* HF adsorbed on chlorinated α-Al2O3(0001), with 5.1 terminal Cl and 5.1 bridging OH per nm², intact molecule, surface coverage 0.73 nm^-2: HSE06-D3//r²SCAN+rVV10 (remark: not checked against measurements) binding energy to the surface (negative if bound) -0.42 eV
* OH-terminated α-cristobalite SiO₂(101) bearing 4.9 single Si–OH groups per square nanometer, C atom (in a molecule with no bond to the surface; bonded to 3 H and C; one of 2 alike) of intact adsorbed acetylacetone (enol), surface coverage 0.61 nm⁻²: r²SCAN on r²SCAN+rVV10 geometries C Bader charge (ground state) -0.06 e, Bader atomic charge q(C) in the core-hole final state, hole charge counted -1.14 e, change in adsorbate Bader electron population from the ground state to the core-hole state (overestimates electron transfer) 0.06, CLS_max − CLS_min for C 1s over like atoms (initial state) 0.15 eV
* gaseous GaH2, name: gallium dihydride: ωB97X-D3(BJ) Hirshfeld charge of the gallium atom 0.25 e, net charge on each H atom from Hirshfeld population analysis -0.13 e, Hirshfeld ρs(Ga) 0.80, Hirshfeld spin on each H 0.10
* amorphous InZnO_x (In/Zn = 1/3), O atom (bonded to 1 In and 3 Zn at 1.92 to 2.14 Å), defect-free quenched configuration #2: r²SCAN with semicore states (remark: such values missed their lab check; a learned potential made the glass) ¹⁷O quadrupolar coupling constant C_Q -2.29 MHz
* Sc-doped wurtzite GaN with Sc on 41.7% of cation sites, (0001) film, -2% biaxial strain, one Ga₂₈Sc₂₀N₄₈ SQS: r²SCAN+rVV10 density ρ 4.974 g/cm³, effective polar phonon frequency for E ⊥ c 554 1/cm, c-axis effective polar phonon wavenumber 495 1/cm
* SiMe2(NMe2)2 adsorbed on hydroxylated monoclinic HfO2(-111), with 2.3 terminal OH and 2.3 bridging OH per nm², intact molecule, surface coverage 0.76 nm^-2: r²SCAN+rVV10 surface preparation energy (distortion to the adsorption geometry) 0.33 eV, molecular deformation energy on adsorption 0.52 eV, adsorbate-surface interaction energy E_int at the adsorbed geometry -2.25 eV, non-local van der Waals contribution to the adsorption energy -0.73 eV
* SiO₂/Si₃N₄, O vacancy (charge +2; 0.4 Å into the amorphous Si3N4 from the interface; nearest its centre are Si at 2.2 Å, O at 2.3 Å and N at 2.6 Å) in a stack: PBEsol on HSE06 geometries (remark: atoms' shifts narrowly missed their lab check; one small model of the interface) initial-state contribution to the defect-induced Si 2p binding-energy shift of an atom 2.2 Å from the defect's center 2.44 eV, initial-state contribution to the defect-induced O 1s binding-energy shift of an atom 2.3 Å from the defect's center 2.44 eV, initial-state contribution to the defect-induced N 1s binding-energy shift of an atom 2.6 Å from the defect's center 1.32 eV, initial-state contribution to the defect-induced Si 2p binding-energy shift of an atom 2.7 Å from the defect's center 1.45 eV, initial-state contribution to the defect-induced N 1s binding-energy shift of an atom 2.7 Å from the defect's center 1.19 eV, initial-state contribution to the defect-induced O 1s binding-energy shift of an atom 2.8 Å from the defect's center 2.27 eV
* wurtzite aluminium nitride [P6₃mc], nitrogen vacancy adjacent to a carbon atom occupying a nitrogen lattice site, charge +1, spin 1/2, about Cs symmetry, nucleus: Al with 4 N at 1.89 Å, 3.13 Å from the atom with the most spin: HSE06 (remark: the isotropic part lacks core polarization) isotropic ²⁷Al HFCC 8.49 MHz, axial hyperfine coupling constant b of ²⁷Al with A∥ = a + 2b 0.36 MHz
* m-ZrO₂(-111) hydroxylated with 4.5 bridging OH nm⁻², reaction [C4H11O3P]* + Ru(tmm)(CO)3 → [C4H11O3P]Ru(tmm)(CO)2* + CO (Ru(tmm)(CO)3 = tricarbonyl(trimethylenemethane)ruthenium) at a full inhibitor layer of butylphosphonic acid (bound by BuPO3H2 + OH* → PC4H10O3* + H2O; 4.5 per nm²), less one molecule per cell,, A = 1.33 nm² per cell: ωB97M-V//r²SCAN+rVV10 (remark: not checked against measurements; from a constrained structure, not a true saddle; the reference layer relaxed to a lower form) transition-state level, with the zero of energy at the separated reactants 1.72 eV, Ea from the adsorbed state 2.38 eV
* TaN [P-6m2], Co migration by the interstitial mechanism: HSE06 on r²SCAN geometries (remark: not checked against measurements; a hybrid on so coarse a k-mesh is unreliable in a metal) activation energy for migration in three dimensions 4.57 eV
* interstitial Cl in amorphous In-Ga-Zn oxide (In:Ga:Zn = 4:2:3), at a site where it rests at charge -1 as a chloride ion, with Cl bonded to Zn at 2.25 Å, In at 2.73 Å, Zn at 2.74 Å, Fermi level at the conduction band minimum, against ½Cl2: HSE06 (relaxed in HSE06) (remark: a learned potential made the glass; not checked against measurements; one site in one model) energy of formation for charge state -1 -0.31 eV
* aqueous Si-C bond scission in SiF₃-CH₃ (low-k OSG cluster model) by 2 HF, reactants plus 3 explicit H2O, preformed etchant complex conc. 1 M, associative mechanism: PBE0-D3(BJ)/SMD//B3LYP-D4 (remark: this method missed its lab check) complexation free energy at 25 °C (reactant complex minus separated reactants) 29.9 kJ mol⁻¹, G(TS1) − G(separated reactants) for Si–F bond formation with H transfer at 25 °C 47.5 kJ mol⁻¹, G(adduct intermediate) − G(separated reactants) at 25 °C 40.4 kJ mol⁻¹, Gibbs energy of the second transition state relative to the separated reactants (Si-F forms, Si-C breaks and H transfer, 25 °C) 141.7 kJ/mol, Gibbs free energy of the product complex relative to the separated reactants at 25 °C -75.9 kJ mol⁻¹
* W (wolfram) [Im-3m], sheared along [100] on (001), cell otherwise free to relax: PBEsol (remark: not checked against measurements) shear strain (engineering) at peak stress 23.5 %
* the gas-phase ion-pair formation e⁻ + Fe(CO)(NO) → Fe(NO)⁻ + CO⁺ + e⁻: ωB97M-V//ωB97X-D3(BJ) (remark: not checked against measurements; spin-contaminated) thermochemical threshold Eth(0 K) 14.18 eV
* amorphous Ta3N5, reaction Ta-N + HF → Ta-F + H-N of one molecule with one Ta-N bond, at one 2.16 Å bond picked as typical, with the attacked Ta bonded to 7 N, and the leaving N to 4 Ta at angles of 101°, 102° and 138° to the bond: r²SCAN+rVV10 (remark: this method missed its lab check on reaction energies; a learned potential made the glass; other bonds change too; the search is unsure in glasses with a metal; the molecule falls apart with no barrier; the search may have missed a lower form) reaction free energy (25 °C, 1 bar of each gas) 0.98 eV, reaction free energy (400 °C, 1 bar of each gas) 1.57 eV, reaction free energy (900 °C, 1 bar of each gas) 2.33 eV
* NiSi (nickel monosilicide) [Pnma], diffusion of interstitial helium, path involves Si kick-out, forming He_Si: r²SCAN+rVV10 on rescaled r²SCAN geometries (remark: not checked against measurements) diffusion barrier along [010] without ZPE correction 0.90 eV, Em along [010] (incl. r2SCAN ZPE) 0.84 eV